Calculated properties

tetragonal strontium titanium oxide, manganese atom occupying a titanium lattice site (Mn_Ti), charge -1, spin 2, about C1 symmetry, nucleus: Mn with 6 O at 1.92 to 2.10 Å, part of the defect and with the most spin
functional: HSE06 hybrid DFT
remark: not checked against measurements; some of the distortion may be the host's own
CQ(⁵⁵Mn): -60.7 MHz
asymmetry of the EFG tensor: 0.36

gaseous InCl3(CO), name: carbonyltrichloroindium
functional: binary-encounter-Bethe (BEB) theory on G0W0 levels//ωB97X-D3(BJ)
remark: not checked against measurements
electron energy E_max at peak ionization cross section: 76 eV

a-GaZnO (Ga:Zn = 2:1), Ga atom (bonded to 4 O; 2.48 Å from the defect) at interstitial H (charge +1; as a hydroxyl; nearest metals Ga at 2.4 Å, Zn at 2.5 Å, Ga at 2.5 Å, Ga at 2.6 Å and Zn at 3.3 Å)
functional: HSE06 on r²SCAN geometries
remark: such values missed their lab check; a learned potential made the glass; the sign means little, as η is near 1
⁷¹Ga C_Q: -11.3 MHz

indium gallium zinc oxide (#10), rhenium atom occupying a gallium lattice site (Re_Ga), Ga and Zn ordered in rows, charge +1, spin 3/2, about C1 symmetry, nucleus: Ga with 5 O at 1.85 to 2.21 Å, 3.5 Å from the atom with the most spin
functional: PBEsol on HSE06 geometries
remark: the isotropic part lacks core polarization
⁶⁹Ga isotropic hyperfine coupling: 115 MHz
b(⁶⁹Ga) (axial hf term, A∥ = a + 2b): 2.36 MHz

Si–N bond cleavage in Si(OH)3-N(CH3)SiH3 (a cluster model of SiCN) by F⁻ in aqueous solution, 3 further explicit waters, etchant at 1 mol/L, associative path
functional: ωB97M-V/SMD//B3LYP-D4
remark: this method missed its lab check
Gibbs energy ΔG at 25 °C of the third intermediate (an adduct) referenced to infinitely separated reactants: 35.7 kJ/mol
ΔG(TS4) vs. separated reactants (Si–N cleavage, 25 °C): 38.4 kJ/mol
relative Gibbs energy of the post-reaction complex (25 °C, separated reactants as zero): -6.8 kJ/mol

MgZn3Se4 (P-43m), Gd on Mg's site, an ordered alloy, with the pure elements as reservoirs
functional: HSE06 hybrid DFT
remark: the guest's 4f shell is frozen; not checked against measurements
E_form (EF at midgap): -0.82 eV
preferred defect charge q with the electron chemical potential at mid-gap: 1 e
formation energy at the VBM for charge state +1: -2.14 eV

monoclinic HfO2 (P21/c), Ca on Hf's site next to S on O's site, charge -1, spin 1/2, on the O site with 3 Hf at a mean 2.08 Å, about C1 symmetry, nucleus: O with 2 Hf at 1.97 to 2.03 Å and 1 Ca at 2.22 Å, 3.11 Å from the atom with the most spin
functional: PBEsol on HSE06 geometries
remark: this charge is never the stable one
isotropic ¹⁷O hyperfine constant A_iso: -4.81 MHz
¹⁷O dipolar hyperfine coupling T (A∥ = a_iso + 2T): -3.08 MHz
e²qQ/h for ¹⁷O: -0.99 MHz
atomic spin population (Voronoi partitioning): 0.022 electrons

F-43m BP with [C_P] = 1.3×10²¹ cm⁻³ (3.12% of P sites), periodic array of neutral dopants, at the undoped r2SCAN lattice, no spin-orbit coupling
functional: HSE06 on r²SCAN geometries
remark: not checked against measurements
energy of the VBM above the Fermi level for the undoped host at the same hole concentration, assuming rigid bands: 0.357 eV
rigid-band DOS at EF of the host at the same p-type carrier concentration: 5.8e+21 per eV per cm³

zinc(II) selenide, aluminum atom occupying a zinc lattice site (Al_Zn), charge +1, no free-carrier scattering, 1e20 defects/cm³
functional: HSE06 (partly with r²SCAN force constants) + T-matrix and Boltzmann transport
remark: the same calculation in r2SCAN missed its lab check on dopants that give free carriers; the defect's scattering is probably a little low
mode-averaged phonon-defect scattering rate at 0.5 THz with only the interatomic force constants (IFCs) perturbed: 0.0054 ns⁻¹
mode-averaged phonon-defect scattering rate at 1 THz with only the interatomic force constants (IFCs) perturbed: 0.11 ns⁻¹
mode-averaged phonon-defect scattering rate at 1.5 THz with only the interatomic force constants (IFCs) perturbed: 1.5 ns⁻¹
mode-averaged phonon-defect scattering rate at 2 THz with only the interatomic force constants (IFCs) perturbed: 15 ns⁻¹
mode-averaged phonon-defect scattering rate at 3 THz with only the interatomic force constants (IFCs) perturbed: 41 ns⁻¹

gaseous AlH3(C2H4), name: (ethylene)trihydridoaluminium
functional: G0W0@ωB97X-D3(BJ)//ωB97X-D3(BJ)
EB of occupied level 1 (numbered from the HOMO, degenerate levels grouped): 10.8 eV

a shorted capacitor of wurtzite AlN (0001) between TiC(110) electrodes, 8 cation planes thick, rock-salt TiC strained to fit the film, single domain, at the interface that the polarization points toward
functional: r²SCAN+rVV10
remark: not checked against measurements; an electrode reconstructed; an interface reacted
Al(film)–Ti(electrode) contacts per unit interface area: 21.6 per nm²
shortest Al(film)–Ti(electrode) distance: 2.60 Å
average length of interfacial contacts between Al atoms of the film and Ti atoms of the electrode: 2.95 Å

hafnium zirconate (#7), yttrium–aluminum defect pair (Y_Hf–Al_Zr), polar orthorhombic phase, Hf and Zr in alternate (001) planes, charge -1, spin 1/2, about C1 symmetry, nucleus: O with 1 Al at 1.92 Å, 1 Zr at 2.40 Å and 1 Y at 2.43 Å, with the most spin
functional: r²SCAN on HSE06 geometries
remark: this charge is never the stable one
e²qQ/h for ¹⁷O: -12.2 MHz
atomic spin population (Voronoi partitioning): 0.748 electrons

bare amorphous Al2O3, surface O atom (bonded to 2 Al, and to Al of the adsorbate; 0.2 Å above the adsorbate-free surface's top heavy atom) beside intact adsorbed AlCl3, coverage 0.90 per nm²
functional: PBEsol ΔSCF on r²SCAN+rVV10 geometries
remark: its lab check passed, but had no case like this; one small patch, and a learned potential made the glass; partly dissociated, with a bond stretched by over 18%; a bond of the surface opens
EB(O 1s) (adsorbate-free surface E_vac = 0, calibrated to one experimental line): 537.25 eV
O 1s CLS relative to the substrate component: 0.37 eV

polar orthorhombic (Pca21) ZrO2 with Mg on 6.25% of the cation sites and Nb on 12.5% of the cation sites, stress-free, one quasi-random Zr26Nb4Mg2O64 cell, uniform polarization reversal with the polar and spacer layers swapping roles
functional: DFT-LDA
remark: not checked against measurements
end-point energy difference of the switching path (final minus initial) at fixed dopant arrangement: 1.0 meV per formula unit
½ΔP on switching, c-axis component: 56.0 μC/cm²

Ti diffusion along the Σ3 (110) twist grain boundary in bcc Mo
functional: RPBE
remark: the same calculation in r2SCAN missed its lab check
energy change on segregation from the lowest-energy site in bulk Mo (negative if energetically favourable): 0.14 eV

aqueous cleavage of the Ge-O bond of Ge(GeH3)2(OH)-OGeH3 (a cluster model of germanium's native oxide) by water, 3 further explicit waters, in pure water, direct path with no adduct
functional: ωB97M-V/C-PCM//B3LYP-D4
remark: this method missed its lab check
G_rel of the reactant complex (RC) at 25 °C, with the infinitely separated reactants set to zero: 12.9 kJ/mol
ΔGTS vs. isolated reactants (Ge–O formation + Ge–O scission + 2 H transfers, T = 25 °C): 97.6 kJ/mol
relative Gibbs energy of the post-reaction complex (25 °C, separated reactants as zero): 27.4 kJ/mol

bilayer of GaSe-type GaInS2 (S-Ga-In-S from the bottom) on PtSe2 in AbC CaaC stacking, sites lettered from the bottom, anions in capitals, strained to a common lattice
functional: rev-vdW-DF2
remark: not checked against measurements; sensitive to the choice of valence shells
energy relative to AbC AbbA stacking: 87.39 meV per unit cell
interlayer distance between facing atomic planes: 3.742 Å

strontium- and germanium-codoped wurtzite AlN, with 25% and 25% of cation sites occupied, respectively, stress-free, one quasi-random Al24Sr12Ge12N48 cell, single domain
functional: DFT-LDA
remark: not checked against measurements
stress-form piezoelectric constant (e33): 0.93 C m⁻²
stress-form piezoelectric constant (e31): -0.40 C m⁻²
stress-form piezoelectric constant (e15): -0.29 C m⁻²
clamped-film piezoelectric coefficient e31,f: -0.73 C m⁻²

orthorhombic lead zirconium oxide, silver at an interstitial site (Ag_i)
functional: G0W0@r²SCAN + r²SCAN relaxation energies
remark: a lower state may be missing; less sure for a partly filled d or f shell; the carriers may be the host's own; the host's gap is unsure; not converged with the cell's size; not checked against measurements
charge-state transition level (3+/+) referenced to the VBM: 0.69 eV
charge-state transition level (+/-) referenced to the VBM: 3.46 eV

near-interfacial O_i defect in an a-Al2O3/a-InGaZn4O7 stack, 0.7 Å into the amorphous Al2O3 from interface 1, bonded to 1 Al + 3 Zn at charge +1, bonded to 1 Al + 1 Ga + 1 Zn at charge -2
functional: HSE06 hybrid DFT
remark: one site in one model; a metastable level; not converged with the cell's size; this method missed its lab check; includes rebonding
ε_vert(-1→-2) − E_VBM(a-InGaZn4O7): 2.62 eV
Franck-Condon shift in the final state of the -1 → -2 charge transition: 1.49 eV
ε_vert(-2→-1) − E_VBM(a-InGaZn4O7): 0.23 eV
Franck-Condon shift in the final state of the -2 → -1 charge transition: 0.91 eV
mass-weighted distortion ΔQ (-1/-2): 9.1 amu^½ Å

clean (111) surface of rhodium, C atom (in C2H5N; bonded to 3 H and N) of the adsorbed product of the step NMe2* → MeN=CH2* + H* (earlier: NMe2 is adsorbed alone), coverage 1.01 per nm²
functional: PBEsol ΔSCF on r²SCAN+rVV10 geometries
remark: not checked against measurements; the product may have lower forms
core-level C 1s binding-energy shift (relative to C bonded to 3 H and N in gaseous HNMe2, after adding the adsorbate-free surface's work function): -1.16 eV

clean (110) surface of tantalum, surface Ta atom (bonded to 2 H and 10 Ta, and to Si of the adsorbate; 0.1 Å above the adsorbate-free surface's top heavy atom) beside reacted SiH4 (split into SiH (on Ta) and 3 × H (on Ta)), coverage 0.81 per nm²
functional: r²SCAN on r²SCAN+rVV10 geometries
remark: other products may be lower
Q_Bader of Ta (ground state): 0.42 e
Bader charge of Ta with the core hole (hole charge included): -0.27 e

Sr-doped rock-salt CaO (1 Sr replacing Ca in 16 formula units), stress-free, space group Im-3m
functional: r²SCAN+rVV10
remark: not checked against measurements
average distance from Ca to its bonded neighbors: 2.396 Å
length of the shortest bond to any calcium atom: 2.333 Å
ECoN(Ca): 6
max. Ca displacement from ideal site: 0.02 Å
average distance from Sr to its bonded neighbors: 2.469 Å
length of the shortest bond to any strontium atom: 2.469 Å

gaseous Ti(NMe2)3(OSiH3), name: tris(dimethylamido)(siloxo)titanium
functional: ωB97M-V without VV10//ωB97X-D3(BJ)
remark: not checked against measurements
α_iso (static, electronic): 26.4 Å³